| Crystal | Space group | Theory | Rms displacement at 298 K (Sc, c) [Å] | Rms displacement at 298 K (Sc, perpendicular to c) [Å] | Rms displacement at 298 K (Sn, c) [Å] | Rms displacement at 298 K (Sn, perpendicular to c) [Å] | Rms displacement at 298 K (Mo, c) [Å] | Rms displacement at 298 K (Mo, perpendicular to c) [Å] |
|---|---|---|---|---|---|---|---|---|
| tetragonal scandium tin molybdenum oxide ScSnMoO6 | P42nm | r²SCAN+U | 0.061 | 0.070 | 0.053 | 0.059 | 0.052 | 0.056 |